Formula; Symmetry; Theory; Result
La₄N₂Se₃; C2/c, #15; r2SCAN+rVV10; "rate of change of the band gap with pressure -12.5 meV/GPa; theoretical slope of Eg versus the natural logarithm of volume 0.83 eV; theoretical hydrostatic deformation potential of the lowest direct gap (dE/d ln V) 0.95 eV; bulk modulus (K) 66.5 GPa"
RbAcSnS4; P21/m; r2SCAN+rVV10; "rate of change of the band gap with pressure -65.7 meV/GPa; theoretical slope of Eg versus the natural logarithm of volume 1.46 eV; theoretical hydrostatic deformation potential of the lowest direct gap (dE/d ln V) 0.69 eV; bulk modulus (K) 22.2 GPa"
Sr2BiInSe5; Cmc21; r2SCAN+rVV10; "rate of change of the band gap with pressure 1.7 meV/GPa; theoretical slope of Eg versus the natural logarithm of volume -0.07 eV; theoretical hydrostatic deformation potential of the lowest direct gap (dE/d ln V) -0.21 eV; bulk modulus (K) 43.6 GPa"
AgPdS₂O₈; C2/m, #12; r2SCAN; "rate of change of the band gap with pressure -9.7 meV/GPa; theoretical slope of Eg versus the natural logarithm of volume 0.42 eV; theoretical hydrostatic deformation potential of the lowest direct gap (dE/d ln V) -0.11 eV; d ln M/d ln V -0.14; bulk modulus (K) 43.0 GPa"
(C₁₀H₁₀N₂I)(PF₆); C2/m, #12; r2SCAN+rVV10; "rate of change of the band gap with pressure -65.3 meV/GPa; theoretical slope of Eg versus the natural logarithm of volume 0.72 eV; theoretical hydrostatic deformation potential of the lowest direct gap (dE/d ln V) 0.71 eV; bulk modulus (K) 11.1 GPa"
MgBi₄O₈; P1, #1; r2SCAN; "rate of change of the band gap with pressure 9.5 meV/GPa; theoretical slope of Eg versus the natural logarithm of volume -0.58 eV; theoretical hydrostatic deformation potential of the lowest direct gap (dE/d ln V) -1.75 eV; bulk modulus (K) 61.1 GPa"
CsAgPSe3; P21/c; r2SCAN+rVV10; "rate of change of the band gap with pressure -19.4 meV/GPa; theoretical slope of Eg versus the natural logarithm of volume 0.37 eV; theoretical hydrostatic deformation potential of the lowest direct gap (dE/d ln V) -0.13 eV; bulk modulus (K) 19.1 GPa"
lanthanum gadolinium oxide (LaGdO₃); Pnma, #62; r2SCAN; "rate of change of the band gap with pressure -3.0 meV/GPa; theoretical slope of Eg versus the natural logarithm of volume 0.40 eV; theoretical hydrostatic deformation potential of the lowest direct gap (dE/d ln V) 0.43 eV; d ln M/d ln V 0.02; bulk modulus (K) 136 GPa"